Calculated properties

formula	symmetry	theory	enthalpy of formation [eV atom⁻¹]
ScTaO$_4$	P$\bar{4}$m2	GGA-PBE	-3.03
Mg$_2$PI	P3m1	SCAN	-0.97
MgSnN$_2$	P$\bar{6}$m2	PET-OMat-S (machine-learned potential)	-0.24
ordered Hf$_{0.75}$Zr$_{0.25}$O$_2$	P$\bar{4}$m2	DFT-LDA	-3.96